Simulation summary

1,3-c-C6H8 adsorbate on Ru(0001), chd: 1,3-cyclohexadiene / rev-vdW-DF2 / minimum bond length from adsorbed-species carbon to surface ruthenium: 2.16 Å / minimum bond length from adsorbed-species hydrogen to surface ruthenium: 1.87 Å / max. C-C bond length (adsorbate): 1.53 Å / C-H bond length of the adsorbed species: 1.16 Å